Within r²SCAN, YbNiH2 (space group P4/mmm, no. 123) is found to have a r2SCAN relative temperature coefficient of the electron-phonon resistivity, d(ln ρ)/dT, at room temperature of 0.486 % per K.